First-principles data

crystal	symmetry	case	method	remark	result
the reaction CHNC* → HCN* + C* on Mo(111)	-	-	optB88-vdW//rev-vdW-DF2	the same calculation in rev-vdW-DF2 missed its lab check	activation energy (Ea) relative to the adsorbed reactant state 0.99 eV
C	Fd-3m	Ge on C's site, neutral	HSE06	-	Ge–C distance to the 4 nearest C neighbors 1.77 Å; Ge–C stretching force constant for the 4 nearest C neighbors 32.1 eV/Å²
Ru thermal ALD on Ru(0001) with RuO₄ as the precursor and SiH(CH₃)₃ as the co-reactant	-	doses: 10 Pa for 2 s then 100 Pa for 10 s, with 5 s purges	a mean-field microkinetic model on optB88-vdW//rev-vdW-DF2 (worse than guessing on published processes)	this model missed its lab check; no growth of Ru, with solid C favoured; that may be false, as this functional puts deposition too far uphill	net Ru GPC at 100 °C 0.00 atoms/nm²; net Ru GPC at 200 °C 0.00 atoms/nm²
zinc-blende GaAs	F-43m	Ti on Ga's site, in its lowest form at each charge	HSE06	-	hydrostatic strain-induced shift in formation energy for charge state q = -1 at ΔV/V = -1.5%, with EF at the valence band maximum 56 meV; hydrostatic strain-induced shift in formation energy for charge state q = -1 at ΔV/V = +1.5%, with EF at the valence band maximum -55 meV; change in defect formation energy at -2% biaxial strain in the (001) plane, most favorable orientation, charge state -1, Fermi level at the VBM -12 meV; change in defect formation energy at -1% strain under uniaxial stress along [110] for charge state -1, most favorable orientation, Fermi level at the VBM -41 meV; change in defect formation energy at +1% strain under uniaxial stress along [110] for charge state -1, most favorable orientation, Fermi level at the VBM -56 meV
zinc-blende GaP	F-43m	vacancy of Ga, charge -1, spin 1, about C3v symmetry, nucleus: Ga with 4 P at 2.36 to 2.39 Å, 2.36 Å from the atom with the most spin, mean of 6 alike	PBEsol on HSE06 geometries	-	Voronoi spin population of the atom 0.019 electrons
θ-Al2O3	C2/m	H migration by the interstitial mechanism, path: the lowest for long-range travel along one line, charge +1	r2SCAN	not checked against measurements	migration barrier at a hydrostatic volumetric strain of -1.5% 0.278 eV; migration barrier at a hydrostatic volumetric strain of +1.5% 0.346 eV; migration barrier Em (ε_biaxial = -2%, (001) plane) 0.234 eV; migration barrier Em (ε_biaxial = +2%, (001) plane) 0.391 eV; diffusion barrier under uniaxial [100] loading, strain -1% 0.293 eV; diffusion barrier under uniaxial [100] loading, strain +1% 0.332 eV
TiN	Fm3̄m	vacancy-mediated silver diffusion, occupying the Ti lattice site, associated with a missing Ti atom	PBEsol on r2SCAN geometries	not checked against measurements	solute–vacancy binding energy (positive = attractive) 0.03 eV
gas-phase dissociation As(vinyl)⁻ → As⁻ + C2H3	-	-	ωB97M-V//ωB97X-D3(BJ)	not checked against measurements	ΔE of dissociation at 0 K 3.11 eV
amorphous InGaZnO4 of low density (5.53 g/cm³)	-	O vacancy holding one H (charge 0; as H on metal; the missing O was bonded to 1 In and 2 Zn; nearest metals Zn at 1.3 Å, Zn at 2.1 Å, In at 2.1 Å, Ga at 3.1 Å and Zn at 3.7 Å)	HSE06	not checked against measurements; a learned potential made the glass; it may ionize in a larger cell	energy of charge state q minus the mean energy of states q−1 and q+1 (q is never stable when positive) 0.99 eV
oxygen vacancy (V_O) in amorphous indium gallium zinc oxide with In:Ga:Zn = 4:2:3	-	independent structural model 5 with 168 atoms	DD-PBE0 + transition-state theory with r2SCAN prefactors	a learned potential made the glass; not checked against measurements	activation energy Ea for diffusion of the defect with charge +2 between 100 and 400 °C 1.58 eV; log10 of the diffusion pre-exponential factor D0 in cm²/s, charge state +2, 100 to 400 °C -0.8
decomposition step of surface-bound cyclic CCCH₂CH₂CCH(O)CH₂CH₂ to cyclic CCCH₂CH₂CH(O)CCHCH₂ plus adsorbed H on Ir(211)	-	-	rev-vdW-DF2	-	C-H bond length in the transition state (breaking bond) 1.55 Å; modulus of the imaginary harmonic frequency of the transition structure on a rigid slab 737 1/cm; net Bader charge on the adsorbate in the activated complex -0.83 e; zero-point energy correction to the forward activation energy -0.11 eV
aqueous oxidation of the Ge-Ge bond of GeH3-GeH3 (a cluster model of germanium) by HO2⁻	-	+3 explicit H2O, 1 M etchant, 1-step oxidation	ωB97M-V/SMD//B3LYP-D4	this method missed its lab check; probably too high, as this functional overestimates saddles with a long O-O bond	electronic energy of the transition state relative to the separated reactants (2 Ge-O bonds form, Ge-Ge breaks, O-O breaks and H transfer) 71.6 kJ/mol
GeF4 adsorbed on α-cristobalite SiO2(101) with 4.9 single silanols per nm²	-	coverage 0.61 per nm², reacted: split into GeOHF3 (with OH from the surface, unbound) and F (on Si), 1 Ge-F bond opened	RPBE-D3//r2SCAN+rVV10	the same calculation in r2SCAN+rVV10 missed its lab check; other products may be lower	energy change on reactive adsorption of the gas-phase molecule (negative if exothermic) -0.72 eV
first transition state in the aqueous cleavage of the Si-N bond of Si(OH)3-NHSiH3 (a cluster model of silicon nitride) by HF2⁻ with NH4⁺	-	3 further explicit waters, etchant at 1 mol/L, its parts already together, associative path; at this point: Si-F forms	ωB97M-V/SMD//B3LYP-D4	-	WBI(Si–N_leaving) 0.78; IAO partial charge of the central Si 1.87 e; IAO-derived partial atomic charge on the N being displaced -1.19 e; Si-F Wiberg bond order (forming bond) 0.20
homogeneous gas-phase protolytic reaction between SiH₃CH₃ and HCl producing SiH₃Cl and CH₄	-	-	PW6B95-D3(BJ)//ωB97X-D3(BJ)	the same calculation in ωB97M-V missed its lab check on activation energies	activation enthalpy at 298 K relative to the separated reactants on the singlet surface 160.2 kJ mol⁻¹
polar orthorhombic (Pca21) ZrO2 with Mg on 3.12% of the cation sites and compensating vacancies on 1.56% of the O sites	-	clamped to the polar phase's (111) plane at +2% biaxial strain, in its own lowest orientation, one quasi-random Zr31MgO63 cell	r2SCAN+rVV10	-	mean Bader charge on Mg atoms 1.77 e; mean Bader charge on Zr atoms 2.69 e; mean Bader charge on O atoms -1.35 e
gas-phase reaction Cd(OtBu)2 → Cd(OH)(OtBu) + Me2C=CH2	-	-	PBE0-D3(BJ)	not checked against measurements	reaction enthalpy ΔHr at T = 298 K 66.9 kJ mol⁻¹; ΔS of reaction at T = 298 K and p = 1 bar 193 J/(mol K)
diamond cubic Si	Fd3̄m	nearest-neighbor B_Si–Au_Si pair, charge +1, spin 1/2, about C3v symmetry, nucleus: Si with 4 Si at 2.35 to 2.36 Å, 5.74 Å from the atom with the most spin, mean of 3 alike	PBEsol on HSE06 geometries	sensitive to the k-mesh; the isotropic part lacks core polarization	isotropic hyperfine interaction with the ²⁹Si nucleus -5.25 MHz; silicon-29 dipolar hyperfine coupling constant (A∥ − A_iso)/2 -1.56 MHz
β-Si3N4(0001) with 6.0 NH2 and 6.0 NH per nm²	-	band of the antisymmetric C-H stretch of CH3 bonded to C (2 modes per cell) at the reacting site after the step N-H* + Si(nPr)Cl3 → N-Si(nPr)Cl2* + HCl, 1.5 nm² cell	r2SCAN+rVV10	such values missed their lab check in r2SCAN+rVV10; the product may have lower forms	intensity-weighted harmonic frequency ΣI_iω_i/ΣI_i 3086 1/cm; anharmonic vibrational frequency in the Morse approximation 2957 1/cm; harmonic vibrational frequency upon H-to-D isotopic substitution 2285 1/cm
W(CO)6 adsorbed on bare Cu2O(111)	-	coverage 0.81 per nm², intact	HSE06-D3//r2SCAN+rVV10	not checked against measurements; the surface is metastable, as it has a lower form; a bond of the surface opens	adsorption energy (negative if bound) -1.54 eV
gaseous CrOF4	-	name: tetrafluorooxochromium	B2GP-PLYP-D3(BJ)//ωB97X-D3(BJ)	not checked against measurements; the double hybrid and the other functionals disagree	adiabatic ionisation potential (AIP) for forming the rearranged cation 14.81 eV
clean Cu(111)	-	ordered monolayer of the amine C10H6F17N (R-NH2 → RNH2*, R = 1H,1H,2H,2H-perfluorodecyl), Γ = 3.04 molecules nm⁻², 1/cell	BEEF-vdW on rev-vdW-DF2 geometries	this kind of calculation missed its lab check; such changes were mostly too negative	work function change upon coating -1.12 eV
hydroxylated monoclinic HfO2(-111), with 2.3 terminal OH and 2.3 bridging OH per nm²	-	band of the O-H stretch of hydrogen-bonded OH bonded to two Hf (3 modes per cell), 1.3 nm² cell	rev-vdW-DF2	such values missed their lab check in r2SCAN+rVV10	intensity-weighted harmonic frequency ΣI_iω_i/ΣI_i 2946 1/cm
O vacancy–N complex near the amorphous Al₂O₃/bixbyite In₂O₃(001) interface	-	in the amorphous Al₂O₃, 5.2 Å away from interface 1	HISS	one site in one model; a nearby site is lower; a lower state of another sort isn't counted; a lower structure may be missing; includes a wider rearrangement of the stack; not checked against measurements	nitrogen binding energy (positive when bound, relative to the free atom) for a charge-conserving reaction at q = +2 5.08 eV
wurtzite Ga0.75Sc0.25N with Gd on 4.17% of the cation sites	-	stress-free, one quasi-random Ga34Sc12Gd2N48 cell	PBEsol	not checked against measurements	cell parameter a 3.298 Å; unit-cell dimension along the c axis 5.209 Å
the gas-phase reaction BiBr3 + NH3 → BiBr2(NH2) + HBr	-	-	r2SCAN-D4//PBE0-D3(BJ)	not checked against measurements	reaction enthalpy ΔHr at T = 298 K 103.0 kJ mol⁻¹
sellaite (MgF₂)	-	point defect In_Mg	r2SCAN	-	no. of unpaired e⁻ (charge +1) 0.0; no. of unpaired e⁻ (charge 0) 1; no. of unpaired e⁻ (charge -1) 0.0; In local moment for q = 0 (PAW sphere) 0.47 μB
CH₃CH₂CH₂* dissociation to CH₃CHCH₂* + H* over the Ru/Si-terminated CsCl-type RuSi(110) slab	-	-	harmonic transition-state theory on optB88-vdW//rev-vdW-DF2	the same calculation in rev-vdW-DF2 missed its lab check on barriers	log10 of the forward rate coefficient in s⁻¹ at 200 °C 5.4; log10 of the forward rate coefficient in s⁻¹ at 300 °C 6.8; log10 of the forward rate coefficient in s⁻¹ at 400 °C 7.8; log10(k_rev/s⁻¹) at 300 °C, per site at unit coverages 5.6
bixbyite In2O3	Ia-3	Fe on In's site, in its lowest form at each charge	HSE06	the supercell may bias an open shell's anisotropy; its two charges lie on unlike sites or axes; not checked against measurements	Fermi level above EV at which the stable charge state changes between +2 and +1, for a hydrostatic volume change of -1.5% 0.387 eV; Fermi level above EV at which the stable charge state changes between +2 and +1, for a hydrostatic volume change of +1.5% 0.358 eV; charge transition level ε(+2/+1) relative to the VBM at -2% biaxial strain in the (001) plane, most favorable defect orientation 0.346 eV; charge transition level ε(+2/+1) relative to the VBM at +2% biaxial strain in the (001) plane, most favorable defect orientation 0.306 eV; defect level E(+2/+1) − Ev in the most stable orientation, uniaxially stressed along [110] to -1% strain 0.345 eV; defect level E(+2/+1) − Ev in the most stable orientation, uniaxially stressed along [110] to +1% strain 0.342 eV
bare Co(0001)	-	surface Co atom (bonded to 9 Co, and to C of the adsorbate; level with the adsorbate-free surface's top heavy atom; one of 6 alike) beside reacted GaMe3 (split into CH3Ga (on Co) and 2 × CH3 (on Co)), coverage 1.19 per nm²	r2SCAN+rVV10	other products may be lower	lower end of the Co–Co bond-length range 2.42 Å; longest Co–Co bond 2.51 Å; d(Co–C_ads) 2.17 Å
W	Im3̄m	under [110] uniaxial compressive stress	r2SCAN	-	d(W–W) of the most stretched bond at a compressive strain of 0% 3.167 Å; d(W–W) of the most stretched bond at a compressive strain of 0.8% 3.173 Å; d(W–W) of the most stretched bond at a compressive strain of 2% 3.184 Å; d(W–W) of the most stretched bond at a compressive strain of 4% 3.204 Å; d(W–W) of the most stretched bond at a compressive strain of 6% 3.232 Å; d(W–W) of the most stretched bond at a compressive strain of 8% 3.267 Å
wurtzite GaN	P63mc	Fe on Ga's site next to interstitial N, charge -1, Cs symmetry	r2SCAN	-	d(N–N) at the defect 1.402 Å; total magnetic moment (spin contribution) 3 μB